Calculations on a Sc atom occupying a Ba lattice site in trigonal BaSi₂ (with 11.1% scandium) with HISS yield an electronic density of states near the Fermi level (within about 0.4 eV) of 0.181 states/eV per atom.
With LDA, we obtain for a Cd atom occupying a Ga lattice site (site 3 of 6) in AlGa₆P₃As₄ (space group Cm) (site fraction 1/18) (remark: doubtful: it includes the strain energy of another functional's geometry) a substitution energy of 1.2 eV.
Calculations on AlZnCuPd(110) (space group F-43m) (film thickness 4.2 Å) with BEEF-vdW (remark: doubtful: it includes the strain energy of another functional's geometry) yield a specific surface energy of 1.2 J/m².
With HSE06, we obtain for a neutral As vacancy in Rb2GeAs2 (space group Ibam) (30-atom cell) a calculated widest DOS gap near the Fermi level E_F of 0.807 eV, a calculated energy separation between the highest filled and lowest empty states of 0.807 eV, a total spin magnetic moment of the cell of 1 Bohr magnetons and a maximum local spin moment of 0.176 Bohr magnetons.
Calculations on Zr₆BSb₂ (space group P-62m) with r2SCAN yield an electronic density of states near the Fermi level (within about 0.4 eV) of 0.411 states/eV per atom.
Calculations on a neutral Pt antisite on the La site in Pt₈La₂P (space group Cm) (33 atoms per supercell) with HISS yield an electronic density of states near the Fermi level (within about 0.4 eV) of 0.347 states/eV per atom.
With rVV10, we obtain for a free-standing 2D crystal of SrGe₂P₂ (space group R-3m) (2 monolayers) an energy of cleavage of 0.7 J/m².
With MACE-MPA-0 (machine-learned potential), we obtain for PdScP (space group Pnma) an E_form of -1.2 eV atom⁻¹.
Calculations on a neutral missing Au atom in InAuRh₂ (space group P4/mmm) (32-atom host supercell, chemical potentials taken from the elemental phases) with r2SCAN yield a formation energy of 1.8 eV.
Calculations on CsS (space group P-62m) with PBEsol yield an electron effective mass of 0.58 m_e.
With PBEsol, we obtain for YTaIr2Sb2 (space group Pmn21) a lowest q = 0 optical phonon frequency ν_opt (minus sign if imaginary) of 73.10 cm⁻¹.
Calculations on the (010) surface of Ga3PAs2 (space group Cmc21) (10.2 Å film) with HSE06 yield a calculated electronic band gap of 1.7 eV.